First-principles data

* PdCuBiO (space group P4/nmm, #129): r2SCAN cell volume per atom 19 Å³ per atom
* CdAlSbSe (space group R3m, #160): MN15-L directionally averaged hole effective mass (harmonic mean) 0.250 m0
* La3Y3Li3Mg2Al (space group Imm2), on the lattice of La3Y3Zn3Mg2Al: HSEsol near-Fermi-level density of states (DOS, window half-width ≈ 0.4 eV) 0.888 states/eV per atom
* ordered GaP0.8As0.2 (space group Imm2, #44): LDA formation energy from the elements -0.4 eV per atom
* Ta2V4C3 (space group P3m1): vdW-DF3-opt1 near-Fermi-level density of states (DOS, window half-width ≈ 0.2 eV) 0.425 states/eV per atom
* Ga3BP4 (space group P-4m2, #115): PBEsol minimum optical phonon frequency ω_min at the Γ point (imaginary modes negative) 86.09 cm^-1
* VPd2 (space group Immm, #71), -1.6% [001] uniaxial strain: r2SCAN minimum optical phonon frequency ω_min at the Γ point (imaginary modes negative) 136.7 cm^-1
* Ga5B3As8 (space group R3m, #160): PET-MAD-S 1.6 (machine-learned potential) cell volume per atom 19 Å³ per atom